DFT results

| Crystal | System | Method | Remark | Result |
|---|---|---|---|---|
| a-Ga$_{2}$O$_{3}$ with interstitial H | 180-atom supercell, sample 4, E$_{F}$ at the CBM, referenced to ½H$_{2}$ | DD-PBE0 | a learned potential made the glass; not checked against measurements; includes a lasting rearrangement of the glass | minimum formation energy across sites in the -1 charge state (O–H configuration with two electrons trapped nearby) -0.73 eV |
| an O vacancy in amorphous In-Ga oxide (In:Ga = 1:1) | 180-atom sample no. 7, Fermi level at the conduction band minimum, against ½O2 | DD-PBE0 | a learned potential made the glass; not checked against measurements | minimum formation energy among the sites for charge 0 2.34 eV |
| oxygen vacancy (V_O) in low-density amorphous InGaZnO$_{4}$ (ρ = 5.24 g/cm³) | 168-atom supercell, sample 7, E$_{F}$ at the CBM, referenced to ½O$_{2}$ | hybrid DFT (HSE06) | a learned potential made the glass; not checked against measurements | minimum formation energy among the sites for charge +2 2.49 eV; minimum formation energy among the sites for charge 0 2.15 eV |
| H interstitial in 3:1:1 (In:Ga:Zn) amorphous In-Ga-Zn oxide | 168-atom supercell, sample 2, E$_{F}$ at the CBM, referenced to ½H$_{2}$ | DD-PBE0 | a learned potential made the glass; not checked against measurements | minimum formation energy among the sites for charge +1 -1.02 eV; E$_{form}$ at the most stable site (q = -1, hydride only for q = -1) 0.67 eV; minimum formation energy across sites in the -1 charge state (O–H configuration with two electrons trapped nearby) 0.18 eV |
| V_O in amorphous In-Ga-O (In:Ga = 1:2 at. ratio) | 180-atom supercell, sample 3, E$_{F}$ at the CBM, referenced to ½O$_{2}$ | HSE06 (relaxed in HSE06) | a learned potential made the glass; not checked against measurements | minimum formation energy among the sites for charge +2 2.59 eV; minimum formation energy among the sites for charge 0 2.81 eV |
| missing oxygen atom in amorphous In-Ga-Zn oxide with In, Ga and Zn in the atomic ratio 10:1:1 | 177-atom supercell, sample 6, E$_{F}$ at the CBM, referenced to ½O$_{2}$ | HSE06 (relaxed in HSE06) | a learned potential made the glass; not checked against measurements; corrected for the glass's own relaxation | minimum formation energy among the sites for charge 0 2.01 eV |
| missing oxygen atom in amorphous In-Ga-Zn oxide with In, Ga and Zn in the atomic ratio 2:1:3 | 162-atom supercell, sample 3, E$_{F}$ at the CBM, referenced to ½O$_{2}$ | DFT (r2SCAN) | a learned potential made the glass; not checked against measurements; corrected for the glass's own relaxation | minimum formation energy among the sites for charge +2 1.44 eV |
| interstitial H in amorphous In-Ga-Zn oxide (In:Ga:Zn = 2:1:2) | 161-atom sample no. 4, Fermi level at the conduction band minimum, against ½H2 | HSE06 (relaxed in HSE06) | a learned potential made the glass; not checked against measurements | E$_{form}$ at the most stable site (q = -1, hydride only for q = -1) 0.82 eV |